Computed values

When Ti3WSi2Ge2 [Pmm2, orthorhombic] is calculated with DFT-PBE, the computed band gap is 0.00 eV.